* monoclinic TiNbGe2Si2 [C2], (100) surface plane, 6.4 Å thick: r2SCAN meta-GGA (remark: doubtful: it includes the strain energy of another functional's geometry) γ_surf 1.80 J/m²
* orthorhombic HfTiGe2Si2 [F222], (110) surface plane, 6.5 Å thick: GGA-PBE γ_surf 1.50 J/m²
* In5P3Sb2 [Imm2], (100) surface, 8.6 Å film: PBEsol+D3(BJ) (remark: doubtful: it includes the strain energy of another functional's geometry) γ_surf 0.79 J/m²
* orthorhombic InAl2PAs2 [Imm2], (100) surface plane, 8.2 Å thick: GGA-PBE γ_surf 0.64 J/m²
* In4NPAs2 [R3m], (11-20) surface, 8.1 Å film: GGA-PBEsol γ_surf 0.41 J/m²
* orthorhombic PbCd4Se5 [Imm2], (100) surface plane, 6.6 Å thick: optB88-vdW (remark: doubtful: it includes the strain energy of another functional's geometry) γ_surf 0.38 J/m²
* rhombohedral CoNiSi4 [R-3m], (11-20) surface plane, 3.7 Å thick: DFT-LDA γ_surf 1.85 J/m²
* monoclinic In2Al5 [C2/m], (100) surface plane, 4.5 Å thick: GGA-PBE (remark: doubtful: it includes the strain energy of another functional's geometry) γ_surf 0.82 J/m²
* TiN, (110) surface plane, 7.4 Å thick: PET-MAD-S 1.6 (machine-learned potential) γ_surf 3.08 J/m²
* rhombohedral Pb4SnSe4Te [R3m], (11-20) surface plane, 6.5 Å thick: GGA-PBE (remark: doubtful: it includes the strain energy of another functional's geometry) γ_surf 0.40 J/m²
* hexagonal WSi2, (0001) surface plane, 11.1 Å thick: r2SCAN meta-GGA (remark: doubtful: it includes the strain energy of another functional's geometry) γ_surf 2.02 J/m²
* WMo3N2 [Imm2], (100) surface, 8.4 Å film: PET-MAD-S 1.6 (machine-learned potential) γ_surf 2.15 J/m²
* monoclinic AlTaO4 [C2/m], (001) surface plane, 12.3 Å thick: SevenNet-0 (machine-learned potential) γ_surf 0.68 J/m²
* hexagonal ScAgGe [P-62m], (10-10) surface plane, 15.7 Å thick: r2SCAN meta-GGA (remark: doubtful: it includes the strain energy of another functional's geometry) γ_surf 1.51 J/m²
* Mg3Zn2O5 [C2/m], (100) surface, 4.3 Å film: GGA-PBE (remark: doubtful: it includes the strain energy of another functional's geometry) γ_surf 2.90 J/m²
* h-MgO [P63/mmc], (0001) surface plane, 12.7 Å thick: revPBE+D3 (remark: doubtful: it includes the strain energy of another functional's geometry) γ_surf 1.11 J/m²; vs measured: MgO (phase not stated): surface energy = 1.2 J/m² (single crystal, 77 K, approximate mean effective surface energy to initiate cleavage, pre-cracked and tested at -196 C, double-cantilever beam cleavage)
* trigonal CaZn2AsSb [P3m1], (11-20) surface plane, 8.5 Å thick: r2SCAN meta-GGA (remark: doubtful: it includes the strain energy of another functional's geometry) γ_surf 0.57 J/m²
* hexagonal close-packed Tc, (10-10) surface plane, 7.1 Å thick: r²SCAN+rVV10 (remark: doubtful: it includes the strain energy of another functional's geometry) γ_surf 3.08 J/m²
* zinc-blende CdTe [F-43m], (110) surface, 9.3 Å film: SevenNet-l3i5+D3(BJ) (machine-learned potential) γ_surf 0.34 J/m²
* trigonal Hg3S2Te [P3m1], (11-20) surface plane, 6.6 Å thick: PET-MAD-S 1.6 (machine-learned potential) γ_surf 0.20 J/m²
* Na3As-type Rb3As [P63/mmc], (0001) surface, 16.3 Å film: r2SCAN meta-GGA γ_surf 0.20 J/m²
* brannerite-type ThTi2O6, (010) surface plane, 3.8 Å thick: MACE-MPA-0 (machine-learned potential) γ_surf 0.62 J/m²
* HfCoNiSi2 [I-4m2], (100) surface, 3.7 Å film: GGA-PBEsol γ_surf 2.38 J/m²
* cubic CrSi [P213], (001) surface plane, 4.5 Å thick: r2SCAN meta-GGA (remark: doubtful: it includes the strain energy of another functional's geometry) γ_surf 1.86 J/m²